[HSE12s] tetragonal FePt2 (No. 141), (110)-layered antiferromagnetic order: calculated E_g = 0.0 eV
[DFT (LDA)] SiGeS4 (C2): calculated E_g = 2.7 eV
[AM05] kesterite Cu2ZnSiS4: calculated E_g = 1.7 eV [experiment: Cu2ZnSiS4 (α, orthorhombic): band gap 3.04 eV]
[DFT (LDA)] BaSrZn2 (R3m): calculated E_g = 0.0 eV
[hybrid DFT (HSE06)] monoclinic Mo2Cr3C2 (No. 12), uniaxial [100] strain of +2.4%, laterally clamped: calculated E_g = 0.0 eV
[B1WC] tetragonal Ba4Hf3O10 (No. 139): calculated E_g = 5.0 eV
[BLYP] CaScAl6 (P4/mmm): calculated E_g = 0.0 eV
[r2SCAN+rVV10] hexagonal Nb5Ge (No. 189): calculated E_g = 0.0 eV
[hybrid DFT (HSE06)] cubic In7Te (No. 225), uniaxially strained by +1.6% along [111]: calculated E_g = 0.0 eV
[DFT (r2SCAN)] orthorhombic In5GaSb6 (No. 21), +3% biaxial strain parallel to (010): calculated E_g = 0.0 eV
[DFT-PBEsol] Ir2Pb5 (C2/c), on the lattice of Ir2In5: calculated E_g = 0.0 eV
[hybrid DFT (HSE06)] tetragonal Zr5Zn4Al (No. 123) (remark: doubtful: it relaxed to a cell whose proportions differ from the given one's by over 8%): calculated E_g = 0.0 eV
[rev-vdW-DF2] CaIrGaSn (Cmc21), at 1.5 GPa: calculated E_g = 0.0 eV
[HSE06+D3] Ta2O5 (P-1): calculated E_g = 4.7 eV [experiment: Ta2O5 (phase not stated): band gap 4.0 eV]
[DFT (r2SCAN)] orthorhombic InAlS2Se (No. 36): calculated E_g = 2.2 eV
[HSE06+D3(BJ)] monoclinic C34H22S4 (No. 12), at p = 0.5 GPa: calculated E_g = 1.2 eV